First-principles data

hybrid DFT (HSE06) predicts that Sr₂AlO₃H (I4mm) (biaxial ε∥ = -3%, (110) plane) has a computed Eg^dir of 6.027 eV.
evGW@r2SCAN predicts that Rb₂NaLiSe₂ (P4̄m2) (keeping the Cs₂NaLiSe₂ lattice) has a computed Eg of 4.3 eV.
mBJ gives Ca₃BPO₃ (P6₃/mmc) (remark: doubtful) a me* of 1.24 m_e.
DFT (LDA) predicts that Lu₂Sc₂N₂O₃ (Cm) has a computed Eg of 1.7 eV.
MS1 predicts that Mg₆TiO₈ (Fm3̄m) (+1.5% axial strain in the [001] direction) has an average volume per atom of 10 Å^3/atom.
DFT (r2SCAN) gives ZrTaSi (I4/mmm) a resistivity ρ at 300 K of 18 micro-ohm cm.
DFT-PBEsol predicts that KPtO₆I (P312) (+1.5% biaxial strain in (112̄0), no Poisson relaxation) has a min. optical phonon freq. at Γ (imag. as negative) of 91.16 cm^-1, an average high-frequency dielectric constant of 4.268 and a n∞ (orientational average) of 2.066.
MACE-MPA-0 (machine-learned potential) gives GeSi10C (P3m1) (-3% biaxial strain in the (0001) plane) a min. optical phonon freq. at Γ (imag. as negative) of 57.49 cm^-1.
MACE-MPA-0 (machine-learned potential) gives ordered In₀.₅Al₀.₅Sb (C222) an average volume per atom of 26 Å^3/atom.
r2SCAN+SOC predicts that TaV₂C₂ (Immm) has a DOS within ~0.2 eV of EF of 0.444 states/eV per atom.
DFT (r2SCAN) predicts that LaPdCuZn (R3m) (biaxial ε∥ = -2.4%, (112̄0) plane) has a lattice parameter a of 4.306 Å, a lattice parameter c of 14.26 Å, a volumetric mass density of 7.960 g/cm^3, an average nearest-neighbor distance of 2.615 Å, a shortest Cu–neighbor distance in the first coordination shell of 2.501 Å and a maximum distance from Cu to its first-shell neighbors of 3.144 Å.
DFT-PBEsol gives Cs2Al2N2S (C2/m) a computed Eg^dir of 1.438 eV.